DFT results

V2MoRu3 in P4/mmm was studied in MACE-MPA-0 (machine-learned potential), where its elastic constant C44 equals 88.82 GPa, its Poisson's ratio (Hill average) equals 0.328, its longitudinal speed of sound in a polycrystal equals 5.941 km/s, its transverse speed of sound in a polycrystal equals 3.006 km/s and its elastic Debye temperature equals 416.6 K.
Within PBEsol, LiLuS2 in R-3m, no. 166 is found to have an elastic constant C44 of 26.76 GPa, a Poisson's ratio (Hill average) of 0.229, a longitudinal speed of sound in a polycrystal of 4.347 km/s, a transverse speed of sound in a polycrystal of 2.578 km/s and an elastic Debye temperature of 320.2 K.
Co2Ni in I4/mmm, no. 139 was studied in MEAM (force field), where its elastic constant C44 equals 101.8 GPa, its Poisson's ratio (Hill average) equals 0.308, its longitudinal speed of sound in a polycrystal equals 5.980 km/s, its transverse speed of sound in a polycrystal equals 3.148 km/s and its elastic Debye temperature equals 471.0 K.
Within MACE-MPA-0 (machine-learned potential), Zr6SnBi2 in P-62m is found to have an elastic constant C44 of 64.12 GPa, a Poisson's ratio (Hill average) of 0.300, a longitudinal speed of sound in a polycrystal of 4.389 km/s, a transverse speed of sound in a polycrystal of 2.348 km/s and an elastic Debye temperature of 273.0 K.
TiTa2Ru6Al3 in P-3m1 was studied in PET-OMat-S (machine-learned potential), where its elastic constant C44 equals 107.7 GPa and its Poisson's ratio (Hill average) equals 0.291.
CoCu2Al3 in P3m1, no. 156 was studied in EAM (force field) (remark: doubtful: it relaxed to a cell whose proportions differ from the given one's by over 8%), where its elastic constant C44 equals 29.33 GPa, its Poisson's ratio (Hill average) equals 0.345, its longitudinal speed of sound in a polycrystal equals 5.044 km/s, its transverse speed of sound in a polycrystal equals 2.451 km/s and its elastic Debye temperature equals 339.1 K.
MgZnGeSiAs4 in I-4 was studied in r²SCAN, where its elastic constant C44 equals 49.22 GPa, its highest zone-centre vibration of the computed cell equals 378.7 cm⁻¹, its energy of mixing from Zn2GeSiAs4 and Mg2GeSiAs4 in the I-4 structure equals 14.92 meV/atom, its Poisson's ratio (Hill average) equals 0.270, its longitudinal speed of sound in a polycrystal equals 5.145 km/s and its transverse speed of sound in a polycrystal equals 2.886 km/s.
Within PET-OMat-S (machine-learned potential), RhPdBi4 in P4/mmm, no. 123 is found to have an elastic constant C44 of 24.20 GPa, a Poisson's ratio (Hill average) of 0.344, a longitudinal speed of sound in a polycrystal of 3.351 km/s, a transverse speed of sound in a polycrystal of 1.633 km/s and an elastic Debye temperature of 184.0 K.
Within PET-OMat-S (machine-learned potential), Au6AgSn8 in R-3, no. 148 is found to have an elastic constant C44 of 6.15 GPa, a Poisson's ratio (Hill average) of 0.451, a longitudinal speed of sound in a polycrystal of 2.656 km/s, a transverse speed of sound in a polycrystal of 0.795 km/s and an elastic Debye temperature of 92.51 K.
Within PET-OMat-S (machine-learned potential), YAuSi in P-62m is found to have an elastic constant C44 of 54.28 GPa, a Poisson's ratio (Hill average) of 0.311, a longitudinal speed of sound in a polycrystal of 4.182 km/s, a transverse speed of sound in a polycrystal of 2.189 km/s and an elastic Debye temperature of 269.4 K.
Within PET-OMat-S (machine-learned potential), Sc3HfCu2 in P4/mmm is found to have an elastic constant C44 of 52.58 GPa, a Poisson's ratio (Hill average) of 0.299, a longitudinal speed of sound in a polycrystal of 4.571 km/s, a transverse speed of sound in a polycrystal of 2.446 km/s and an elastic Debye temperature of 304.1 K.
Hf6HgPb2 in P-62m, no. 189 was studied in PET-OMAD-S (machine-learned potential) (remark: doubtful: it relaxed to a cell whose proportions differ from the given one's by over 8%), where its elastic constant C44 equals 65.79 GPa, its highest zone-centre vibration of the computed cell equals 165.7 cm⁻¹, its Poisson's ratio (Hill average) equals 0.371, its longitudinal speed of sound in a polycrystal equals 3.266 km/s, its transverse speed of sound in a polycrystal equals 1.479 km/s and its elastic Debye temperature equals 177.7 K.